| Crystal | Space group | Case | Method | Remark | Substitution energy [eV] |
|---|---|---|---|---|---|
| Pd₂Ti | I4/mmm | Ti-site Cd, 1-in-9 replacement | r2SCAN meta-GGA | - | 1.26 |
| rock-salt InP | Fm-3m | Ti substituting for In, 1 in 16 | PET-MAD-S 1.6 (machine-learned potential) | - | -1.67 |
| Br₃InK | P3̄ | In-site Tl (site 2 of 2), 1-in-8 replacement | SevenNet-0 (machine-learned potential) | - | 0.55 |
| wolframite InO₄Ta | P2/c | Ta-site Nb, 1-in-4 replacement | DFT (PBEsol) | - | 0.65 |
| HgS₃Zn₂ | R3 | S-site As (site 2 of 4), 1-in-24 replacement | r2SCAN meta-GGA | - | 2.27 |
| ordered PtSe₁.₅Te₀.₅ | C2/m | Pt-site Sb (next to 5 Se and 1 Te), 1-in-12 replacement | MACE-MPA-0 (machine-learned potential) | doubtful: it includes the strain energy of another functional's geometry | 0.71 |
| Al₃As₄Ga₃P₂ | Pmm2 | Ga-site Si (next to 3 As and 1 P), 1-in-6 replacement | rSCAN | doubtful: it includes the strain energy of another functional's geometry | 1.79 |
| SiTiZr | P31m | Si-site Ge (next to 6 Ti and 3 Zr), 1-in-9 replacement | DFT (PBEsol) | - | 0.22 |
| PtSn₃Sr₃ | P1̄ | Sr-site Ca (15-fold site), 1-in-12 replacement | r2SCAN meta-GGA | - | 0.05 |
| GePRu₂Y | I4mm | Ru-site Ni, 1-in-10 replacement | r²SCAN+rVV10 | - | 0.46 |
| As₂GeTe₄ | R3̄m | Ge-site Mn, 1-in-4 replacement | DFT-LDA | doubtful: it includes the strain energy of another functional's geometry | 0.81 |
| TeZn | F4̄3m | Zn-site Ru, 1-in-16 replacement | r2SCAN meta-GGA | - | 2.95 |
| wurtz-stannite Cu₂HgS₄Si | - | Cu-site Ca, 1-in-8 replacement | DFT (PBEsol) | - | -1.74 |
| Pb₆S₅Se | P3̄m1 | S-site N (site 2 of 3), 1-in-15 replacement | DFT (PBEsol) | - | 3.47 |
| NbO₅V | Pnma | O-site Ge (site 3 of 4), 1-in-20 replacement | mBEEF | doubtful: it includes the strain energy of another functional's geometry | 5.37 |
| AsCuKRb | P2₁/m | Rb-site Ba, 1-in-8 replacement | r2SCAN meta-GGA | - | 0.20 |
| Mo₂ReS₅Te | Cm | Te-site Bi, 1-in-4 replacement | rev-vdW-DF2 | doubtful: it includes the strain energy of another functional's geometry | 0.03 |
| MoNi₃ | P6₃/mmc | Mo-site W, 1-in-6 replacement | optPBE-vdW | doubtful: it includes the strain energy of another functional's geometry | 0.00 |
| AuNi₂Sn₄ | R3̄m | Au-site Zn, 1-in-4 replacement | SOGGA | doubtful: it includes the strain energy of another functional's geometry | 0.43 |
| fcc Fe | - | Zn on a lattice site, 1-in-27 replacement | PET-OMat-S (machine-learned potential) | - | 0.29 |
| TaRu3Al2 | P4/mmm | Zr substituting for Ta, 1 in 4 | r²SCAN+SOC | - | 0.27 |
| CuIn₃Pd₄ | P4/mmm | Pd-site Pt (8-fold site), 1-in-16 replacement | PET-OMat-S (machine-learned potential) | - | 0.14 |
| SrAg6As2 | P4/mmm | Zn substituting for Ag (site 1 of 3), 1 in 24 | DFT (PBEsol) | - | -0.16 |
| H₄Mg₂Ru | Cmcm | Ru-site Mn, 1-in-8 replacement | rev-vdW-DF2 | doubtful: it includes the strain energy of another functional's geometry | 1.32 |
| Bi2Te3-type In2Te3 | R-3m | Se substituting for Te (6-fold site), 1 in 21 | rVV10 | - | -0.22 |
| CSi₁₁ | P3m1 | C-site Ge, 1-in-4 replacement | PET-OMAD-S (machine-learned potential) | - | -2.46 |
| Al₂Mo₄TaW | R3̄m | Ta-site Zr, 1-in-4 replacement | MS-PBEl | doubtful: it includes the strain energy of another functional's geometry | 0.56 |
| BaPt2In | P63/mmc | Sr substituting for Ba, 1 in 8 | DFT (PBEsol) | - | 0.05 |
| M-type GdTaO4 | C2/c | Re substituting for Ta, 1 in 4 | HSE06 hybrid DFT | doubtful: it includes the strain energy of another functional's geometry | 5.84 |
| Al₃Pd | Pnma | Al-site Ga (9-fold site), 1-in-24 replacement | r²SCAN+SOC | doubtful: it includes the strain energy of another functional's geometry | 0.19 |
| akimotoite (MgSiO3) | R-3 | Ga substituting for Si, 1 in 8 | DFT (PBEsol) | - | 5.12 |
| BiInPt₅ | P4/mmm | Bi-site Sb, 1-in-4 replacement | PET-MAD-S 1.6 (machine-learned potential) | - | -0.81 |